Calculated properties

At the r²SCAN+rVV10 level, an otherwise bare amorphous HfO2 slab carrying 10.0 adsorbed HCl per nm² (A = 1.20 nm² per surface cell) (remark: a rebuilt layer, which a real surface needn't reach; one patch of a glass that a learned potential made) shows a number of broken back bonds in the cell of 14.
According to DD-r²SCAN, a Sn–F defect pair (Sn_Si–F_O) in quartz (SiO2) (P3221) (total magnetization (μB): 1 for q = 0, 0 for q = -1, metastable minimum for q = -1) (remark: it has rearranged away from the named sites) has a mass-weighted displacement ΔQ between the charge states (0/-1) of 4.97 amu^½ Å and a largest displacement of an atom between the charge states (0/-1) of 0.40 Å.
According to TASK, oxygen vacancy with incorporated sulfur near the interface between amorphous HfO2 and the amorphous InGaZn4O7 beneath it (in the amorphous InGaZn4O7, 0.6 Å away from interface 1) (remark: one site in one model; shallow levels aren't counted; the passivant doesn't stay bonded at the defect; includes a wider rearrangement of the stack; a more oxidized form may be more stable; a charge that is stable in HSE06 wasn't tried in r2SCAN) has a stable charge with the Fermi level at the VBM of amorphous InGaZn4O7 of 6 e.
At the RPBE on rescaled r²SCAN geometries level, interstitial B paired with Ti substituting for Mo in Mo (Im-3m) (supercell with 108 lattice sites) (remark: not checked against measurements; the interaction reaches far, so further shells and periodic images may matter; only an order of magnitude, with no vibrational entropy) shows a log10 of the equilibrium pairing constant (the pairs' concentration over the product of the lone atoms', all per host atom, in dilute solution at 100 °C) of 1.9 and a log10 of the equilibrium pairing constant (the pairs' concentration over the product of the lone atoms', all per host atom, in dilute solution at 400 °C) of 1.6.
According to HSE06 on r²SCAN+rVV10 geometries, Li-Al co-doped h-BN-like ZnO (4.17% Li, 4.17% Al of cation sites), constrained to be planar (zero pressure, one Zn44Li2Al2O48 SQS) (remark: not checked against measurements) has a highest filled level relative to the wurtzite phase's (aligned at the anions) of -0.03 eV and a lowest empty level relative to the wurtzite phase's (aligned at the anions) of 0.05 eV.
At the HSE06 hybrid DFT level, a B interstitial defect in Si2CN4 (Aea2) (remark: a lower state may be missing; the host's gap may be too narrow; this method missed its lab check) shows a transition level above valence band (+1/-1) of 3.38 eV, a transition level below conduction band (+1/-1) of 2.41 eV and a transition level below conduction band (-1/-2) of 1.43 eV.
According to RPBE//rev-vdW-DF2, the reaction H2O* → OH* + H* on Ir(211) precovered with 1.8 CH2CHCH2 per nm² (1.09 nm² cell) (remark: any barrier to entering the layer is left out) has an energy of the transition state relative to the gas-phase reactant of 0.40 eV.
According to r2SCAN meta-GGA, an interstitial H2 molecule in amorphous In-Ga-Zn oxide (In:Ga:Zn = 2:2:1) (remark: a learned potential made the glass; not checked against measurements) has a standard deviation over sites beside voids of the lowest single-hop barrier (charge 0, H2 moves to another place) of 0.15 eV.
At the RPBE//r²SCAN+rVV10 level, the reaction O-H* + ZnEt2 → O-ZnEt* + C2H6 (first ligand exchange) on monoclinic ZrO2(-111), hydroxylated with 2.3 nm⁻² terminal OH, 2.3 nm⁻² bridging OH and 2.3 nm⁻² H2O (lateral cell area of 1.33 nm²) (remark: not checked against measurements; other bonds change too) shows a reaction energy (from the separated reactants to the separated products) of -0.28 eV, a reaction energy (from the separated reactants to the adsorbed products, before desorption) of 0.00 eV and a desorption energy of the gaseous product of -0.28 eV.
According to rev-vdW-DF2//r²SCAN+rVV10, the etch step (*N)2(*NH)Si(OH) + HF(g) + NH3(g) → (*N)2(*NH)SiF + H2O(g) + NH3(g) (HF replacing OH, with NH3 as the proton's relay) on β-Si3N4(0001) with OH and NH coverages of 6.0 and 6.0 nm⁻² (1.50 nm² slab model) (remark: r2SCAN+rVV10 missed its lab check on barriers; a higher saddle may lie on the way; a lower path may exist; the saddle covers only a later part of the step; the saddle covers only part of the step; the surface is metastable, as it has a lower form) has a reverse barrier (from the adsorbed products) of 1.26 eV.
According to r²SCAN on HSE06 geometries, interstitial Co in alpha-Al2O3 (R-3c) (charge 0, spin 1/2, about C1 symmetry, nucleus: O with 4 Al at 1.89 to 2.00 Å, 2.37 Å from the atom with the most spin) (remark: this charge is never the stable one) has a quadrupole coupling eQVzz/h of ¹⁷O of 1.56 MHz and a net spin on the atom (in its Voronoi cell) of 0.025 electrons.
According to DFT (PBEsol), an ordered alloy with Rh on 1 of 16 Ru sites in Ru (P63/mmc) (neutral Ru15Rh cell of symmetry P-6m2, in tension along [0001], other stresses relaxed) (remark: not checked against measurements; earlier instabilities weren't tested; the pure host has one before its peak) has an ideal tensile strength (first peak of the true stress) of 43.6 GPa, an engineering tensile strain at the peak stress of 11.2 % and a change in the ideal tensile strength from the pure host's of -8.5 %.
According to r2SCAN meta-GGA, an O atom (bonded to 3 In; 2.80 Å from the defect) at an O vacancy (charge +2; the missing O was bonded to 4 In; nearest metals In at 2.2 Å, In at 2.4 Å, In at 2.5 Å, In at 2.8 Å and Zn at 3.3 Å) in amorphous In-Ga-Zn-O (In:Ga:Zn = 3:1:1) (remark: such values missed their lab check; a learned potential made the glass; includes a lasting rearrangement of the glass) has a quadrupole coupling C_Q of ¹⁷O of 4.76 MHz and a field-gradient asymmetry η of 0.38.
At the RPBE ΔSCF on r²SCAN+rVV10 geometries level, a C atom (bonded to 3 H and Al, and to Ni of the surface) of intact adsorbed AlMe2(OiPr) on bare NiSi(010), in the setting Pnma, whose b is the shortest axis (coverage 0.44 per nm²) (remark: its lab check passed, but had no case like this; the thin slab distorts; the surface is metastable, as it has a lower form; at best metastable, as a reacted form is lower) shows a core-level C 1s binding energy (from the Fermi level, calibrated to one measured line) of 283.67 eV.
At the DD-r²SCAN level, a Ga-on-In substitution in cubic In2O3 (most stable geometry for each charge state) (remark: not checked against measurements) shows a transition level above valence band (+1/0) of 0.71 eV, a pressure coefficient of the transition level's height above the valence band (+1/0) of -15 meV/GPa and a pressure coefficient of the transition level's depth below the conduction band (+1/0) of 50 meV/GPa.
According to TASK on r²SCAN+rVV10 geometries, germanium-doped 2H-MoS2 (P63/mmc) at a doping level of 7.7×10²⁰ atoms/cm³ (2.08% S-site substitution) (layered crystal in bulk form, neutral dopant superlattice, r2SCAN+rVV10 cell parameters of the undoped host, SOC excluded) (remark: not checked against measurements; the valence band edge is ill-defined) has a computed mean energy of the impurity band in the gap (above the valence band edge) of 0.14 eV, a computed bottom of the impurity band in the gap (above the valence band edge) of 0.06 eV, a computed top of the impurity band in the gap (above the valence band edge) of 0.33 eV, a filling of the impurity band in the gap of 0.0 %, a share on Ge of the impurity band in the gap of 25 % and a share on Ge's neighbors of the impurity band in the gap of 23 %.
At the r2SCAN meta-GGA level, an O atom (bonded to 3 In and 1 Zn; to 2 In and 1 Zn without the defect; 3.60 Å from the defect) at an O vacancy with one H 2.3 Å away (charge -1; as H on metal; the missing O was bonded to 1 In and 3 Zn; the metals nearest to the vacant site are In at 1.9 Å, Zn at 2.0 Å, Zn at 2.2 Å, Zn at 2.2 Å and In at 3.0 Å) in amorphous In-Zn oxide (In:Zn = 1:1) (remark: such values missed their lab check; a learned potential made the glass; it may ionize in a larger cell; metals trap two of the electrons, and in HSE06 such forms are almost never as stable as charge +1) shows a quadrupole coupling C_Q of ¹⁷O of 2.63 MHz and a field-gradient asymmetry η of 0.38.
At the r²SCAN+rVV10 level, Ag/Pt(100) (single adatom) shows a distance to the nearest Pt atom (at its lowest site) of 2.73 Å, a height above the clean surface's outermost atom (at its lowest site) of 1.85 Å, a Bader charge (at its lowest site) of 0.28 e and a magnitude of its Hirshfeld spin moment (at its lowest site) of 0.00 μB.
According to HISS, a N–N defect pair (N_i–N_C) in 4H-SiC (k-type C site, M = 1 μB (q = +1), M = 0 μB (q = 0), metastable structure at q = 0) (remark: it has rearranged away from the named sites; the carrier changes its orbital on the way; from an extrapolated curve; such barriers missed their lab check, and real ones can be far lower) has a classical capture barrier from the configuration-coordinate curves (hole capture at charge 0) of 0.01 eV.
At the HSE06 on r²SCAN+rVV10 geometries level, Ca+Si co-substituted rocksalt Al0.67Sc0.33N (cation-site fractions: 2.08% Ca, 2.08% Si) (zero pressure, one Al30Sc16SiCaN48 SQS) (remark: the same calculation in r2SCAN+rVV10 missed its lab check) shows an energy relative to the wurtzite phase of 135.9 meV per formula unit.
According to r²SCAN+rVV10, C2H4/Cu(100), clean surface (0.99 intact molecules per nm²) has a net Bader charge on the adsorbate of -0.06 e and a work function change on adsorption of -0.49 eV.
At the HSE06 hybrid DFT level, a Cd-on-Mg substitution in rock-salt MgO (charge +1, spin 1/2, about D2h symmetry, nucleus: Cd with 6 O at 2.14 to 2.22 Å, part of the defect, 2.14 Å from the atom with the most spin) shows a net spin on the atom (in its Voronoi cell) of 0.124 electrons, a net s spin on the atom (in its PAW sphere) of -0.021 electrons, a net p spin on the atom (in its PAW sphere) of -0.024 electrons and a net d spin on the atom (in its PAW sphere) of 0.160 electrons.
According to RPBE on r²SCAN geometries, Mg hopping between interstitial positions in ZrC (Fm-3m) (remark: not checked against measurements) has a migration barrier (in all three dimensions) of 1.40 eV and a solution energy at the highest saddle (against bulk Mg) of 8.28 eV.
At the ωB97X-D3(BJ) level, gaseous Ru(CO)4(py)⁺ (doublet, cation of: tetracarbonyl(pyridine)ruthenium) shows a highest Hirshfeld spin population on one carbonyl ligand of 0.09 and a Hirshfeld spin population on the pyridine ligand of 0.05.
At the HSE06 hybrid DFT level, a Sc–Be defect pair (Sc_Al–Be_Al) in w-AlN (charge +1, spin 1, about C1 symmetry, nucleus: N with 1 Be at 1.71 Å, 2 Al at 1.94 to 1.97 Å and 1 Sc at 2.14 Å, 3.23 Å from the atom with the most spin) shows an isotropic ¹⁴N hyperfine coupling a of 12.6 MHz, an axial ¹⁴N hyperfine coupling b (A∥ = a + 2b) of 15.7 MHz, a quadrupole coupling eQVzz/h of ¹⁴N of 4.80 MHz, a field-gradient asymmetry η of 0.06, a net spin on the atom (in its Voronoi cell) of 0.686 electrons and a net s spin on the atom (in its PAW sphere) of 0.018 electrons.
At the r²SCAN+rVV10 level, the etch step (*Ge)(*GeH)2Ge(CH3) + HF(g) → (*Ge)(*GeH)GeF(CH3) + *GeH2 (HF breaking the Ge-Ge chain bond) on Ge(110) surface with each topmost Ge atom bonded to one H atom (1.36 nm² slab model) (remark: this method missed its lab check on barriers) shows an activation barrier (from the adsorbed state) of 2.10 eV, a transition-state energy (relative to the separated reactants) of 1.89 eV and a reverse barrier of 1.19 eV.
At the DD-r²SCAN level, a Te–Ga defect pair (Te_As–Ga_As) in zinc-blende GaAs (F-43m) (most stable geometry for each charge state) (remark: the spin is unsure) shows a relaxation volume (charge +1, Fermi level at the valence band top) of 20.2 Å³, a relaxation volume (charge +1, Fermi level at the conduction band bottom) of 38.5 Å³, a slope of the formation energy with tensile biaxial strain in the (001) plane (charge +1, Fermi level at the valence band top, minimum over orientations) of -122 meV/%, a slope of the formation energy with tensile biaxial strain in the (001) plane (charge +1, Fermi level at the valence band top, maximum over orientations) of -81 meV/%, a slope of the formation energy with tensile strain under uniaxial stress along [110] (charge +1, Fermi level at the valence band top, minimum over orientations) of -84 meV/% and a slope of the formation energy with tensile strain under uniaxial stress along [110] (charge +1, Fermi level at the valence band top, maximum over orientations) of 5 meV/%.
At the PBE0-D3(BJ)//ωB97X-D3(BJ) level, the gas-phase dissociative electron attachment e⁻ + Hf(NHtBu)(OMe)3 → Hf(NHtBu)(OMe)2 + OCH3⁻ (remark: not checked against measurements) shows a thermochemical threshold energy at 0 K of 3.54 eV.